Computed values

gallium monoarsenide (F-43m), interstitial H at the As core of the vacancy-type Frank partial dislocation, Burgers vector b = 1/3⟨111⟩, dislocation line ∥ ⟨110⟩, stacking fault plane (111), most stable core found, defect spacing along the line 16.0 Å by DFT-r2SCAN (remark: this method missed its lab check in Si; the clean core has a lower form, which was corrected for; includes the potential of a charged line, which depends on the cell) -> defect–dislocation binding energy at EF = EV + 0.09 eV, positive for attraction 1.40 eV, defect–dislocation binding energy at EF = EV + 0.85 eV, positive for attraction 1.71 eV
reaction SiH3CH3* → CH3* + SiH3* on Si-terminated PtSi(011) (axes b < a < c) precovered with 3.8 CH3 per nm², slab cell with a surface area of 1.58 nm² by harmonic transition-state theory on RPBE//rev-vdW-DF2 (remark: the reactant is unbound in this method, so this means little) -> log10 of the forward rate constant in s⁻¹ at 200 °C -5.7, log10 of the forward rate constant in s⁻¹ at 300 °C -2.8, log10 of the forward rate constant in s⁻¹ at 400 °C -0.7